Simulation summary

Crystal; Symmetry; Case; Method; Remark; Result
Co₈Pt₃; C2/m; (100) facet, 7.8 Å film; r²SCAN; -; electron work function 4.57 eV
L12 Fe₃Pt; Pm3̄m; -; HSE12s; doubtful: the run may have ended in a false, metastable or unconverged electronic or spin state; "density of states within about 0.4 eV of the Fermi energy 0.621 states/eV per atom; spin polarization P close to the Fermi level -71.61 %"
La₇YHf₆; Amm2; -; HSE06; -; volume 30.4 Å^3/atom
Sc₂Ir₆B; Fm3̄m; (111) facet, 18.4 Å film; r²SCAN; -; surface energy per unit area 2.59 J m-2
BaSrLa₂Co₄O₁₀; I4/mmm; -; BEEF-vdW; doubtful: it includes the strain energy of another functional's geometry; E_f -2.06 eV per atom
Ta₂W₂S₇Te; P1; -; BEEF-vdW; -; density of states within about 0.4 eV of the Fermi energy 0.459 states/eV per atom
cubic Laves phase TiCr₂; -; Na_Ti center, 1 in 8; r²SCAN; -; "a-axis lattice constant 6.849 Å; average distance from the dopant site to its 16 nearest neighbors 2.900 Å; lattice volume change on a per-atom basis 1.129 %"
SrAg₂Zn; R3m; (112̄0) facet, 9.1 Å film; rev-vdW-DF2; -; density of states within about 0.2 eV of the Fermi energy 0.427 states/eV per atom
RuIr₂Co₂; -; (0001)-oriented slab, about 10 Å thick (on the ordered crystal's own axes), with Cu for the outermost Ir; LDA; -; net magnetic moment μ 0.41 Bohr magnetons per atom
Pd6CuIn5; C2/m; neutral In vacancy (site 1 of 3), 24-atom cell, from the pure elements; r2SCAN+SOC; doubtful: it includes the strain energy of another functional's geometry; ΔEf 1.73 eV
La3CrAl3Ge2; P-62m; -; r2SCAN+rVV10; doubtful: it includes the strain energy of another functional's geometry; E_f -0.64 eV per atom
FeRhS₄; P2₁/c; (001) facet, 11.0 Å film; PBEsol+DMFT; -; "long-time d-shell moment in the paramagnet (maximum over sites) 0.876 Bohr magnetons; max. instantaneous d moment 1.715 Bohr magnetons; QP mass enhancement 2.139"